First-principles data

Compound	Case	Functional	Remark	Largest free energy barrier at 25 °C measured from the reactants or any preceding minimum [kJ mol⁻¹]
Si-O bond cleavage in the borosilicate glass cluster model Si(OH)3-OB(OH)2 by two HF molecules in aqueous solution	3 extra explicit H2O, [preassociated etchant] = 1 M, associative alternative to the lowest-energy path found	ωB97M-V/C-PCM//B3LYP-D4	this method missed its lab check	71.9